DFT results

ωB97M-V//ωB97X-D3(BJ) predicts that gaseous LaCl2(SMe2) (name: dichloro(dimethyl sulfide)lanthanum) (remark: not checked against measurements) has an IE_ad of 4.98 eV.

PBE0-D3(BJ)//ωB97X-D3(BJ) predicts that gaseous CHFBr2 (name: dibromofluoromethane) (remark: not checked against measurements) has a first adiabatic ionization energy (cation relaxes to a rearranged structure) of 10.13 eV, an EA_ad (anion is a loosely bound fragment complex) of 1.10 eV and an anion VDE (anion is a weakly bound complex of fragments) of 3.64 eV.